DFT results

crystal & symmetry & method & volume [Å³/atom] \\
\hline
C$_{10}$H$_{4}$F$_{4}$O$_{2}$ & P$\bar{1}$, triclinic & r2SCAN+rVV10 & 11 \\
InW$_{4}$Se$_{8}$ & F$\bar{4}$3m, cubic & r2SCAN meta-GGA & 21 \\